{"compound": "4H-SiC", "space_group": "P6₃mc", "system": "Ag_Si defect, 4H polytype, charge 0, spin 3/2, on the hexagonal site of Si, about C3v symmetry, nucleus: Ag with 4 C at 2.14 to 2.15 Å, part of the defect and with the most spin", "method": "DD-PBE0 on HSE06 geometries", "remark": "transition-metal guests' couplings missed their lab check; the orbital term is left out, and may be large", "silver-107 anisotropic hyperfine interaction parameter b (with A∥ = a + 2b) [MHz]": -0.02}
{"compound": "zinc-blende SiGe", "space_group": "F4̄3m", "system": "Ag_Si defect, an ordered alloy, charge +1, spin 1, about Cs symmetry, nucleus: Ag with 4 Ge at 2.52 to 2.58 Å, part of the defect, 2.52 Å from the atom with the most spin", "method": "r2SCAN on HSE06 geometries", "remark": "transition-metal guests' couplings missed their lab check; the orbital term is left out, and may be large", "silver-107 anisotropic hyperfine interaction parameter b (with A∥ = a + 2b) [MHz]": 6.67}